First-principles data

1. intermetallic Cu2In3 (P-3m1), substitutional Cd impurity at the In site (11-fold site), 1 in 18: HSE electronic DOS in a window of about ±0.4 eV centered on the Fermi energy 0.292 states/eV per atom
2. Ni5Ge3 (nickel germanide) (P63/mcm), substitutional Si impurity at the Ge site, 1 in 12: GGA-PBEsol substitution energy E_sub -0.75 eV
3. intermetallic CrPd14Ag (P4/mmm): HSEsol electronic DOS in a window of about ±0.4 eV centered on the Fermi energy 0.616 states/eV per atom, spin polarisation of the electronic states near the Fermi level -54.98 %, largest local spin magnetic moment μ_spin 3.524 μB
4. intermetallic TiCu4Al (Cmmm): HSE calculated energy gap 0.00 eV
5. CaLaPt4Sn2 (P-6m2), Sb substituting for Sn, 1 in 8: r2SCAN+D3(BJ)-ATM electronic DOS in a window of about ±0.4 eV centered on the Fermi energy 0.470 states/eV per atom
6. K2IrCl2Br4 (C2/m): r²SCAN average volume per atom 29.0 Å3/atom
7. C3 Hf4 S1 (R-3m), neutral O at an interstitial site, 32-atom cell, from the pure elements: r²SCAN (remark: doubtful) E_f -0.67 eV
8. CaAgZn4 (F-43m), Zr substituting for Ca, 1 in 4: r2SCAN+SOC electronic DOS in a window of about ±0.4 eV centered on the Fermi energy 0.408 states/eV per atom
9. Hf3TiMo2C4N2 (C2): r2SCAN+SOC (remark: doubtful: it includes the strain energy of another functional's geometry) ΔE_mix vs. Imm2 Hf2MoC2N and Imm2 Ti2MoC2N 2.112 meV per atom
10. intermetallic SrAg2Bi2 (P4/nmm): GGA-PBEsol (remark: without LO-TO splitting) highest optical phonon frequency at Γ 156 cm⁻¹
11. intermetallic Fe4Co3PtNi2 (P4mm): r²SCAN wavenumber of the lowest-lying optical phonon at the Brillouin zone centre (negative if imaginary) 75.84 cm⁻¹
12. Rb2MnI6 (rubidium manganese iodide) (Fm-3m): MS0 calculated energy gap 0.32 eV
13. ZnBi2F12 (zinc bismuth fluoride) (P-1), isolated sheet, 2 layers: BEEF-vdW E_vac − E_VBM 10.90 eV
14. MgTa2O6 (P42/mnm), Pt substituting for Mg, 1 in 4: HSE substitution energy E_sub 6.93 eV
15. Ba2NiBiO6 (barium nickel bismuth oxide) (I4/mmm): vdW-DF-C09 (remark: doubtful) electronic DOS in a window of about ±0.4 eV centered on the Fermi energy 0.787 states/eV per atom
16. Sr9LaPd4In2 (P1), middle pair: r²SCAN minimum La–La separation 4.378 angstrom
17. Zr2ZnSi (zirconium zinc silicide) (Amm2), (010)-oriented surface, 9.5 Å film: r²SCAN calculated energy gap 0.00 eV
18. Mo1 Re1 S3 Se1 (Cm), isolated sheet, 1 layer: rVV10 electronic DOS in a window of about ±0.2 eV centered on the Fermi energy 0.555 states/eV per atom
19. Ca6 Se1 Te5 (C2/m), (010)-oriented surface, 19.8 Å film: HSE conduction band minimum below the vacuum level 2.74 eV
20. Zn3CdSi4As8 (C2): HSE average distance between Zn and its 4 nearest neighbours 2.483 angstrom, average distance between Cd and its 4 nearest neighbours 2.596 angstrom
21. Zr2CoSi (zirconium cobalt silicide) (Pmc21), neutral Si vacancy, 32-atom cell: HSE electronic DOS in a window of about ±0.4 eV centered on the Fermi energy 0.608 states/eV per atom
22. S1 Sb4 Sc5 (I4/mmm), (001)-oriented surface, 14.2 Å film: v2-sregTM vacuum work function 4.08 eV
23. intermetallic V7Ru5 (Cmmm): GGA-PBEsol elastic Debye temperature θ_D 500.6 K
24. O2 Pr2 Te1 (I4/mmm), (100)-oriented surface, 4.0 Å film: GGA-PBEsol surface energy γ 0.76 J/m^2